Calculations on AlGaIn2N4 (Aem2) with PW91 (remark: doubtful: it includes the strain energy of another functional's geometry) yield an energy relative to the I-4 ordering of 8.010 meV atom⁻¹. Calculations on AlInAg2Se4 (Fmm2) with PBE+D3(BJ) (remark: doubtful: it includes the strain energy of another functional's geometry) yield an energy relative to the I-4 ordering of 19.94 meV atom⁻¹. Calculations on In2HgTe4 (Aem2) with DFT-PBEsol yield an energy relative to the I-4 ordering of 8.335 meV atom⁻¹.